O vacancy in low-density a-InGaZnO4 (density 5.53 g/cm³), structure 7, 168 atoms per cell
functional: r2SCAN + transition-state theory
remark: a learned potential made the glass; not checked against measurements
Arrhenius activation energy of the defect diffusivity (q = +2, 100–400 °C): 1.61 eV
log D0 (base 10, D0 in cm²/s) from the Arrhenius relation D = D0 exp(-Ea/kT), q = +2, 100 to 400 °C: -1.4